r2SCAN+rVV10 run on Pca2₁ Hf0.5Zr0.5O2 with 3.12% Sr on cation sites, compensated by vacancies on 1.56% of O sites, fully relaxed, one Zr16Hf15SrO63 SQS, uniform shift-across (SA) switching path through Pbcm, O passing through the cation planes finished: mean displacement of the anion sublattice relative to the cation sublattice = 0.690 Å, path-averaged Z* per anion = -2.02 e
optB88-vdW on rev-vdW-DF2 geometries run on bare Cu(111), ordered monolayer of the carboxylic acid C7H5F9O2 (R-COOH → RCOO* + ½ H2, R = 1H,1H,2H,2H-perfluorohexyl), 2.6 molecules per nm², 1 per cell (remark: not checked against measurements; noisy by about 0.05 eV) finished: substrate work function before coating = 5.09 eV
rev-vdW-DF2 on r2SCAN+rVV10 geometries run on hydrogenated amorphous silicon (a-Si:H) containing 10% hydrogen (H12Si108 supercell), one Ne atom, bottleneck in one glass model, ring made of 9 silicon atoms, centred 2.25 Å from the nearest unperturbed host atom, closest guest–host contact Ne–Si at 2.47 Å (remark: not checked against measurements; a learned potential made the glass) finished: gas permeation barrier, taken as the maximum insertion energy along the easiest path through the glass with respect to the free gas = 2.62 eV, diffusion activation energy ED (maximum along the most favourable pathway through the glass, measured from the most stable site) = 2.60 eV
rev-vdW-DF2 run on CH3CH(CH3)OH* → CH3CH(CH2)OH* + H* on EtCp-precovered Ru(0001) (1.9 EtCp/nm²), supercell area of 1.59 nm² (remark: this method missed its lab check on clean surfaces' barriers) finished: barrier height from the adsorbed reactant to the transition state = 0.89 eV
r2SCAN on r2SCAN+rVV10 geometries run on bare AlN(10-10), surface Al atom (bonded to 3 N, and to Cl of the adsorbate; level with the adsorbate-free surface's top heavy atom) beside intact adsorbed AlMe2Cl, coverage 1.08 per nm² (remark: at best metastable, as a reacted form is lower) finished: net Bader charge of the aluminum atom in the ground state = 2.38 e, Bader charge on Al in the core-hole state, including the charge of the hole = 2.62 e
rev-vdW-DF2 run on Al(N(CH3)2)(Me-amd) adsorbed on Al/Co-terminated CoAl(110), Me-amd: N,N'-dimethylacetamidinate (remark: this method missed its lab check) finished: energy of formation from Al(s), CH4(g), NH3(g) and H2(g) = 2.64 eV
PBE0-D3(BJ)//ωB97X-D3(BJ) run on gas-phase dissociative electron attachment e⁻ + Sn(tBu)(NMe2) → Sn(tBu)⁻ + NMe2 (remark: not checked against measurements) finished: thermochemical onset at 0 K = 1.43 eV
r2SCAN run on amorphous In-Ga-Zn oxide (In:Ga:Zn = 2:1:1), O atom (bonded to 1 In, 1 Ga and 2 Zn at 1.88 to 2.37 Å), defect-free, quenched sample 6 (remark: such values missed their lab check; a learned potential made the glass) finished: ¹⁷O NMR quadrupolar coupling parameter C_Q = 2.73 MHz, EFG tensor asymmetry = 0.44
r2SCAN run on ruthenium monosilicide (Pm-3m), [100] tensile deformation with full transverse and shear relaxation (remark: past the first instability in r2SCAN) finished: length of the most stretched Ru–Ru bond at 8.8% tensile strain = 3.168 Å, length of the most stretched Ru–Ru bond at 10% tensile strain = 3.204 Å, length of the most stretched Ru–Ru bond at 10.9% tensile strain = 3.231 Å, length of the most stretched Ru–Ru bond at 12.5% tensile strain = 3.277 Å, length of the most stretched Ru–Ru bond at 15% tensile strain = 3.350 Å
rev-vdW-DF2//r2SCAN+rVV10 run on amorphous SiO2 film surface with an areal OH density of 4.1/nm², bis(cyclopentadienyl)dihydridomolybdenum adsorbed on a full inhibitor layer of (dimethylamino)trimethylsilane (bound by SiMe3(NMe2) + H* → SiC3H9* + C2H7N; 2.8 per nm²), less one molecule per cell,, surface cell area 1.45 nm² (remark: not checked against measurements; one patch of a glass that a learned potential made; the slab has a lower form) finished: adsorption energy for molecular (undissociated) adsorption, negative if favorable = -0.67 eV
LDA run on wurtzite AlN with 16.7% Zn and 16.7% Si on the cation sublattice, zero external stress, single Al32Zn8Si8N48 SQS cell, concerted ferroelectric switching via layered hexagonal geometry (remark: the same calculation in r2SCAN+rVV10 missed its lab check; real films switch at far lower fields) finished: intrinsic coercive field from the maximum slope of the switching path, forward = 36.4 MV/cm, intrinsic coercive field for backward switching, from the steepest slope of the energy path = 36.3 MV/cm
PBEsol run on Pca2₁ ZrO2 with 6.25% Tb on cation sites, compensated by vacancies on 1.56% of O sites, no applied stress, random alloy modelled by one Zr30Tb2O63 SQS, single-domain, axis convention: 1 the longest axis, 3 parallel to P on the fluorite-referenced branch (remark: not checked against measurements) finished: d33 = -1.9 pm/V, d31 = -0.1 pm/V, d32 = -3.5 pm/V, d15 = -0.7 pm/V, d24 = 12.1 pm/V, clamped-film piezoelectric coefficient d33,f along c = -3.15 pm/V
r2SCAN+rVV10 run on anatase TiO2 with 2 Sc for Ti and 2 F for O in 8 formula units, lowest arrangement found, stress-free, space group C2/m (remark: not checked against measurements) finished: effective CN of Ti atoms = 5.6, maximum atomic displacement of Ti relative to its ideal position = 0.30 Å, maximum atomic displacement of O relative to its ideal position = 0.19 Å, maximum atomic displacement of F relative to its ideal position = 0.13 Å
HSE06 on r2SCAN geometries run on melt-quenched amorphous InGaZnO4 (quench rate 3 K/ps), Zn atom (bonded to 4 O; 3.95 Å from the defect) at an O vacancy holding one H (charge +1; as H on metal; the missing O was bonded to 2 In, 1 Ga and 1 Zn; nearest metals Ga at 1.6 Å, Zn at 2.0 Å, In at 2.2 Å, In at 2.6 Å and Zn at 3.3 Å) (remark: such values missed their lab check; a learned potential made the glass) finished: ⁶⁷Zn NMR quadrupolar coupling parameter C_Q = -18.9 MHz
r2SCAN run on theta-aluminium oxide, (V_Al–H_i) defect complex, energetically preferred configuration in each charge state (remark: the supercell may bias an open shell's anisotropy; not checked against measurements) finished: dE_f/dε_∥ ((001) biaxial strain, tension positive, charge state -1, EF = E_VBM) = 181 meV/%, strain derivative of the defect formation energy under uniaxial tension along [100], charge state -1, Fermi level at the VBM = 16 meV/%
PBEsol run on Al diffusion along the coincidence interface of Cu(111) with C-terminated 3C-SiC(-1-1-1), matched at 13:9 surface cells, rotated by 13.9°, SiC strained by -1.4% and -1.4% (remark: the same calculation in r2SCAN missed its lab check; an idealized interface) finished: segregation energy from the Cu lattice interior, most stable bulk site as reference (negative = stable segregation) = -0.32 eV
PBEsol run on orthorhombic Pca2_1 ZrO2 with Gd and Ti on 6.25% and 3.12% of the cation sites and compensating V_O on 1.56% of the O sites, fully relaxed, one Zr29Gd2TiO63 SQS, uniform shift-across (SA) switching path through Pbcm, O passing through the cation planes (remark: not checked against measurements) finished: ferroelectric switching barrier = 123.6 meV per formula unit, energy offset of the reversed-polarization state from the starting state, without dopant migration = 6.1 meV per formula unit, half of the polarisation reversal 2P_s along the c-axis = 67.0 μC cm⁻²
HSE06 run on 4H-SiC (P63mc), Ta on Si's site, on the quasi-cubic site of Si, net spin 0 μB at charge +1 and 1 μB at charge 0 (remark: such values missed their lab check) finished: structural relaxation energy of the q = +1 state from the atomic positions of the q = 0 state = 0.38 eV, Huang-Rhys parameter for charge state +1, from the relaxed geometry of charge state 0 = 10, effective phonon energy at charge +1, +1/0 configuration coordinate = 30 meV, structural relaxation energy of the q = 0 state from the atomic positions of the q = +1 state = 0.33 eV, Huang-Rhys parameter for charge state 0, from the relaxed geometry of charge state +1 = 9.5, effective phonon energy at charge 0, +1/0 configuration coordinate = 28 meV
r2SCAN+rVV10 run on wurtzite GaN with 16.7% Sc on the cation sublattice, +1% biaxially strained (0001) film, disorder represented by a single Ga40Sc8N48 SQS, concerted polarization flip through the flat-layered hexagonal structure finished: transition-state volume per cation = 22.43 Å3, ratio of lattice constants c/a at the transition state = 1.485, calculated band gap (at the transition state) = 2.3 eV
rev-vdW-DF2 run on the reaction MoCp(CO)2(NO)* + O* → MoCp(CO)(NO)* + CO2* on Mo(321) (remark: this method puts whole depositions too far uphill) finished: reaction energy relative to isolated adsorbed species, without coadsorbate interactions = 0.98 eV
DD-r2SCAN run on wurtzite GaN (P63mc), Ca on Ga's site, in its lowest form at each charge (remark: not checked against measurements) finished: relaxation volume in charge state -1 with the Fermi level at the valence band maximum = 11.1 Å3, relaxation volume at charge -1, Fermi level at the bottom of the conduction band = 5.1 Å3, dE_f/dε_∥ ((001) biaxial strain, tension positive, charge state -1, EF = E_VBM) = -230 meV/%, strain derivative of the defect formation energy under uniaxial tension along [100], charge state -1, Fermi level at the VBM = -77 meV/%
r2SCAN+rVV10 run on Si0.25Ge0.75(001)(2×1) with chemisorbed H on all spectator sites, band of the rock of GeH3 bonded to Si (mixed with the motion of the slab's own bonds; 4 modes per cell) at the reacting site after the step Ge2H6(g) → GeH3* + GeH3* (at the two atoms of one dimer (bare Si and bare Si)), 2.5 nm² surface cell (remark: not checked against measurements; this method's intensities are noisy on Si and Ge, and weak ones by twofold or more; the product may have lower forms) finished: IR intensity per cell with the field normal to the surface = 0.7 km/mol
a collision-limit estimate on CCSD(T)//PBE0-D3(BJ) run on gas-phase reaction GeCl3(SMe) → GeCl3 + SMe (remark: not checked against measurements) finished: log10 of an upper bound on the high-pressure rate constant in s⁻¹ at 200 °C = -14.7, log10 of an upper bound on the high-pressure rate constant in s⁻¹ at 300 °C = -8.9, log10 of an upper bound on the high-pressure rate constant in s⁻¹ at 400 °C = -4.8
ωB97M-V/SMD//B3LYP-D4 run on the first transition state in the aqueous oxidation of the Si-Si bond of Si(SiH3)(PH2)(OH)-SiH3 (a cluster model of silicon with phosphorus) by HO2⁻, 3 further explicit waters, etchant at 1 mol/L, multistep oxidation; at this point: Si-O forms finished: Wiberg bond index of the Si–Si bond to the leaving group = 0.93, IAO partial charge of the central Si = 0.71 e, IAO charge q(Si) of the leaving atom = 0.33 e, Wiberg index of the developing Si···O bond = 0.15